DFT results

1. AuSc2 in Pnma, orthorhombic, element: Au: PBEsol, harmonic Au RMS thermal displacement per Cartesian direction at 298 K from PBEsol 0.093 angstrom